Simulation summary

1. a free-standing (111) film of 6 cation layers cut from monoclinic (P21/c) Hf0.5Zr0.5O2, Hf and Zr in alternate planes, bare, doped with 2 N for O and 1 O vacancy per 49 Å² cell, dopants in the second cation layer: r²SCAN+rVV10 (remark: not checked against measurements; includes a lasting rearrangement of the host) average number of cation neighbors of N 4, mean N bond distance 2.150 Å, average Bader charge of N -1.69 e, N–N nearest-neighbour separation 2.75 Å, shortest N–vacancy distance d(N–V_O) 2.38 Å, average change in bond vectors far from the dopants 0.01 Å